Simulation summary

| compound | case | method | remark | result |
|---|---|---|---|---|
| chlorine diffusing through bulk rhodium | - | r2SCAN+rVV10 | the same calculation in r2SCAN missed its lab check | migration barrier of the pair of substitutional Cl and a vacancy on Rh sites 2.37 eV |
| Cl migration along the coincidence-lattice interface of Rh(111) with Si-terminated 3C-SiC(111) | commensurate 4:3 interface supercell, rotated 30°, SiC strained 0.7%/0.7% | RPBE | the same calculation in r2SCAN missed its lab check; an idealized interface | migration barrier of the pair of substitutional Cl and a vacancy on Rh sites (along [-101]) 2.35 eV; migration barrier of the pair of substitutional Cl and a vacancy on Rh sites (along [1-21]) 2.35 eV |